Computed values

Within r2SCAN on r2SCAN+rVV10 geometries, a surface N atom (bonded to H and Si, and to In of the adsorbate; level with the adsorbate-free surface's top heavy atom) beside the adsorbed product of the step N-H* + InMe3 → N-InMe2* + CH4 on Si(100)(2×1) with 0.5 ML NH2 and 0.5 ML H paired on each dimer, with NH2 confined to one side of the row (adsorption density 0.85 nm⁻²) (remark: the product may have lower forms) is found to have a ground-state partial charge on N from Bader analysis of -1.76 e and a QTAIM charge of N in the presence of the core hole, including the hole's charge of -1.46 e.

A Mo–N defect pair (Mo_In–N_O) in bixbyite indium sesquioxide (charge +2, on the In site with 6 O at 2.13 to 2.23 Å, atom: N with 1 Mo at 1.75 Å and 3 In at 2.36 to 2.45 Å, part of the defect) was studied in r2SCAN meta-GGA, where its ground-state q_Bader(N) equals -1.22 e.

An N atom (bonded to 2 C and Ti, and to Mo of the surface; one of 2 alike) of intact adsorbed Ti(NMe2)4 on O-covered Mo(110) (0.50 ML, threefold sites, 2×1) (adsorption density 0.89 nm⁻²) was studied in r2SCAN on r2SCAN+rVV10 geometries (remark: at best metastable, as a reacted form is lower), where its ground-state partial charge on N from Bader analysis equals -1.22 e, its QTAIM charge of N in the presence of the core hole, including the hole's charge equals -1.19 e, its adsorbate Bader electron gain in the core-hole state (overstates charge transfer) equals 0.55 and its initial-state N 1s CLS range over like atoms (max − min) equals 0.09 eV.

A surface N atom (bonded to H and Al, and to Si of the adsorbate; accepting 2 H bonds from N, donating an H bond to N; level with the adsorbate-free surface's top heavy atom) beside the adsorbed product of the step N-H* + SiH(NMe2)3 → N-SiH(NMe2)2* + HNMe2 on AlN(10-10) with coadsorbed NH2 and H, one on each first-layer Al and N atom, respectively (adsorption density 1.08 nm⁻²) was studied in r2SCAN on r2SCAN+rVV10 geometries (remark: the product may have lower forms), where its ground-state partial charge on N from Bader analysis equals -1.98 e and its QTAIM charge of N in the presence of the core hole, including the hole's charge equals -1.57 e.

Within r2SCAN on r2SCAN+rVV10 geometries, an N atom (in C6H18N3Sn; bonded to 2 C and Sn, and to Ti of the surface; one of 3 alike) of the adsorbed product of the step Sn(NMe2)4 → Sn(NMe2)3* + NMe2* on clean TiN(100) slab (adsorption density 0.86 nm⁻²) (remark: the product may have lower forms) is found to have a ground-state partial charge on N from Bader analysis of -1.23 e and an initial-state N 1s CLS range over like atoms (max − min) of 0.16 eV.

Al on B's site next to O on N's site in h-BN (space group P63/mmc) (at the measured lattice, charge +1, atom: N with 2 B at 1.40 to 1.42 Å and 1 Al at 1.74 Å, 1.7 Å from the defect) was studied in r2SCAN meta-GGA, where its ground-state q_Bader(N) equals -2.25 e and its Δq_Bader(N) relative to the pristine bulk equals -0.03 e.

A surface N atom (bonded to 2 Si, and to C of the adsorbate; 0.3 Å below the adsorbate-free surface's top heavy atom; one of 2 alike) beside intact adsorbed Mo(CO)6 on bare (0001) face of beta-Si3N4 (adsorption density 0.67 nm⁻²) was studied in r2SCAN on r2SCAN+rVV10 geometries (remark: the surface is metastable, as it has a lower form; at best metastable, as a reacted form is lower), where its ground-state partial charge on N from Bader analysis equals -1.91 e, its QTAIM charge of N in the presence of the core hole, including the hole's charge equals -1.54 e and its initial-state N 1s CLS range over like atoms (max − min) equals 0.15 eV.

Within r2SCAN on r2SCAN+rVV10 geometries, an N atom (in FN; bonded to F, and to O of the surface) of reacted NF3 (split into FN (on O) and 2 × F (on Zn)) on pristine wurtzite ZnO(10-10) (adsorption density 0.75 nm⁻²) (remark: other products may be lower; less sure, as electrons probably drifted into a level that the hole pulls down) is found to have a QTAIM charge of N in the presence of the core hole, including the hole's charge of 0.29 e and an adsorbate Bader electron gain in the core-hole state (overstates charge transfer) of 1.37.

An N atom (in C8H25HfN4; bonded to H, 2 C and Hf) of reacted Hf(NMe2)4 (turned into C8H26HfN4O (with H2O from the slab, on Ge and O)) on Ge(100)(2×1) with 0.5 ML OH and 0.5 ML H paired on each dimer, with OH confined to one side of the row (adsorption density 0.78 nm⁻²) was studied in r2SCAN on r2SCAN+rVV10 geometries (remark: other products may be lower), where its ground-state partial charge on N from Bader analysis equals -1.18 e, its QTAIM charge of N in the presence of the core hole, including the hole's charge equals -1.21 e and its adsorbate Bader electron gain in the core-hole state (overstates charge transfer) equals 0.13.

An In–Ga defect pair (In_Ga–Ga_i) in gallium mononitride (q = +1) was studied in r2SCAN meta-GGA, where its Bader charge of one N atom 3.3 Å from the defect center equals -1.59 e, its Bader charge of one N atom 3.4 Å from the defect center equals -1.60 e, its Bader charge of one N atom 3.5 Å from the defect center equals -1.59 e, its Bader charge on a single Ga atom at 3.8 Å from the defect centre, the lower of 2 distinct values there equals 1.32 e, its q_Bader(Ga) for one atom 3.8 Å from the defect center (higher of 2 distinct values at this distance) equals 1.59 e and its Bader charge of one Ga atom 3.9 Å from the defect center equals 1.57 e.

An N atom (bonded to H and 2 C, and to Hf of the surface) of intact adsorbed HNMe2 on clean m-HfO2(-111) (adsorption density 0.76 nm⁻²) was studied in r2SCAN on r2SCAN+rVV10 geometries, where its ground-state partial charge on N from Bader analysis equals -1.25 e, its QTAIM charge of N in the presence of the core hole, including the hole's charge equals -1.24 e and its adsorbate Bader electron gain in the core-hole state (overstates charge transfer) equals 0.17.

Brittle cleavage along a (001) sheet of N solutes occupying Si lattice sites in tetragonal moly disilicide (space group No. 139) (C11b structure, 2.44 N per nm² or 1 per 4 primitive cells of the plane, neutral cell, cut between atomic planes 1.33 Å apart, with Si outermost on both sides, with N in the crystal before cleaving) was studied in r2SCAN meta-GGA, where its QTAIM atomic charge q(N) equals -1.67 e, its shortest nitrogen-silicon distance equals 1.8 Å and its expansion perpendicular to the sheet equals 0.06 Å.